Compound, System, Theory, Remark, Decadic logarithm of the 25 °C gas pressure in bars, Decadic logarithm of the 100 °C gas pressure in bars, Decadic logarithm of the 400 °C gas pressure in bars
single H atom inserted into amorphous Ta75Si25, "average over simulation cells, lowest-energy site half occupied, in equilibrium with H2 treated as an ideal gas", DFT (r2SCAN), this method missed its lab check on diffusion barriers; a learned potential made the glass, -8.7, -5.6, 0.1